Compound, Space group, Case, Theory, Remark, Result
MnN4H8Cl2, C2/m, -, DFT-r2SCAN, -, largest spin moment on one atom 4.443 μB
rhombohedral CaI2, "R-3m, rhombohedral", "Te on the I site (Te_I), 1 out of 24", DFT (LDA), "doubtful: differences from other cells or methods may come from unequal k-meshes, smearings or other settings", largest spin moment on one atom 0.772 μB
trigonal TcCoCl6, "P-31m, trigonal", -, r²SCAN+rVV10, -, largest spin moment on one atom 2.539 μB
BaMnPF, P4/nmm, -, DFT-HSE06, -, largest spin moment on one atom 3.521 μB
orthorhombic AuURbTe3, "Cmcm, orthorhombic", -, DFT-HSE06, -, largest spin moment on one atom 2.053 μB
laurionite-type BaHOI, -, "Y on the Ba site (Y_Ba), 1 out of 8", r²SCAN+D3(BJ)-ATM, "doubtful: differences from other cells or methods may come from unequal k-meshes, smearings or other settings", largest spin moment on one atom 0.220 μB
rhombohedral IrSr3O6, "R-3, rhombohedral", -, DFT-PBEsol, not the ground state; doubtful: two programs disagree under PBEsol, largest spin moment on one atom 1.311 μB
cubic V4MgS8(001) surface, "F-43m, cubic", film thickness 14.6 Å, DFT-PBEsol, -, largest spin moment on one atom 1.458 μB
Tl2MnSnTe4, I-42m, "(100) surface, 8.4 Å film", HISS, not the ground state, largest spin moment on one atom 4.691 μB
MnBr2, P63mc, "sheet, 3 layers", DFT (LDA), -, largest spin moment on one atom 4.276 μB; magnetocrystalline anisotropy (positive for an easy axis) 0.017 meV/atom; magnetocrystalline anisotropy per area of the film (positive for an easy axis) 0.198 mJ/m²; orbital moment of the most magnetic element 0.017 μB
delafossite CuLaO2, "R-3m, rhombohedral", "Bi on the Cu site (Bi_Cu), 1 out of 8", DFT-r2SCAN, doubtful: the result may have an error that comes from the set-up or the analysis, largest spin moment on one atom 0.287 μB
tetragonal Cu2SrB2O6, "I4/mcm, tetragonal", -, r²SCAN+D3(BJ)-ATM, not the ground state, largest spin moment on one atom 0.671 μB
monoclinic Be2RbF5, "C2, monoclinic", "neutral interstitial H (H_i), calculated in a cell of 32 atoms", DFT-HSE06, doubtful, largest spin moment on one atom 0.823 μB
monoclinic TaCsP2O8, "C2/m, monoclinic", "neutral vacancy on the Cs sublattice (V_Cs), calculated in a cell of 48 atoms", mBEEF, -, largest spin moment on one atom 0.084 μB
MgMnBi2S4Cl2, C2/m, "(010) surface, 7.7 Å film", DFT-r2SCAN, not the ground state, largest spin moment on one atom 4.429 μB
rhombohedral PtCoSr3O6, "R-3c, rhombohedral", "Fe on the Co site (Fe_Co), 1 out of 4", SOGGA, "doubtful: the run may have ended in a false, metastable or unconverged electronic or spin state", largest spin moment on one atom 3.755 μB
rhombohedral Al6BAs7, "R3m, rhombohedral", "neutral vacancy on the As sublattice (V_As) (site 4 of 7), calculated in a cell of 56 atoms", HLE16, -, largest spin moment on one atom 0.105 μB
monoclinic NiMnIn2O6(010) surface, "P2_1/c, monoclinic", film thickness 5.3 Å, DFT-HSE06, doubtful: the result may have an error that comes from the set-up or the analysis, largest spin moment on one atom 2.704 μB
rhombohedral Ni5Ba6O15, "R32, rhombohedral", -, vdW-DF, -, largest spin moment on one atom 1.489 μB
monoclinic ZrFeBr6, "C2/m, monoclinic", "Te on the Br site (Te_Br) (site 2 of 2), 1 out of 24", optB88-vdW+U, "doubtful: the run may have ended in a false, metastable or unconverged electronic or spin state", largest spin moment on one atom 3.662 μB
tetragonal FeSr2O3F, "I4mm, tetragonal", -, r²SCAN+rVV10, -, largest spin moment on one atom 3.780 μB
rhombohedral CuGdO2(11-20) surface, "R-3m, rhombohedral", film thickness 7.2 Å, DFT-r2SCAN, -, largest spin moment on one atom 6.896 μB
cubic SnFeRuZr(110) surface, "F-43m, cubic", film thickness 6.7 Å, DFT-HSE06, -, largest spin moment on one atom 2.758 μB
MnBiSe2I, C2/m, -, TASK, not the ground state, largest spin moment on one atom 4.507 μB
trigonal MnNaCs2H6, "P-3m1, trigonal", -, MS2, -, largest spin moment on one atom 1.940 μB
tetragonal MnSr2S2F2, "P-4m2, tetragonal", -, DFT (LDA), -, largest spin moment on one atom 3.848 μB
monoclinic VRb2Se5(001) surface, "C2, monoclinic", film thickness 14.8 Å, DFT-r2SCAN, not the ground state, largest spin moment on one atom 0.073 μB
orthorhombic PuNa3O4, "Fmmm, orthorhombic", -, DFT-PBEsol, -, largest spin moment on one atom 2.618 μB
cubic FeTl2LiF6, "Fm-3m, cubic", -, DFT-r2SCAN, -, largest spin moment on one atom 4.166 μB
cubic MnK2I6, "Fm-3m, cubic", -, N12, -, largest spin moment on one atom 2.941 μB
CuCNS, P63mc, "Ta substituting for Cu, 1 in 8", AM05+U, "doubtful: differences from other cells or methods may come from unequal k-meshes, smearings or other settings", largest spin moment on one atom 0.767 μB
rhombohedral Ga15SeN16, "R3m, rhombohedral", -, DFT-r2SCAN, -, largest spin moment on one atom 0.426 μB